Within r²SCAN+rVV10, a ScB2(0001)/AlN(0001)B stack, coincidence cell 2 is found to have a closest atomic contact across the interface of 2.42 angstrom and an interface dipole Δ of 0.291 eV.

SiO2(100) (P4_12_12) deposited on Ge(110) was studied in r²SCAN+rVV10 with HSE06 band edges, where its valence band lineup (SiO2 measured from Ge) equals -4.18 eV and its conduction band lineup (SiO2 measured from Ge) equals 2.71 eV.